triclinic Ag2CdMgSc2Te6 in P1, #1 was studied in r²SCAN, where its heat of formation equals -0.8 eV per atom.
tetragonal B3In2N5 in I-4m2, #119 was studied in r²SCAN, where its lowest zone-centre optic mode frequency (negative when imaginary) equals 41.33 1/cm.
trigonal Ga2Mg2S3Te2 in P-3m1, #164 was studied in MACE-MPA-0+D3(BJ) (machine-learned potential), where its Voigt–Reuss–Hill shear modulus equals 17.56 GPa, its Young's modulus (Voigt–Reuss–Hill average) equals 45.85 GPa, its second-order elastic constant C11 equals 90.47 GPa, its second-order elastic constant C12 equals 38.04 GPa, its second-order elastic constant C13 equals 14.43 GPa and its second-order elastic constant C33 equals 56.47 GPa.
Within HSE, monoclinic SSc4Se3Te2 in C2, #5 is found to have a calculated minimum direct band gap of 1.893 eV.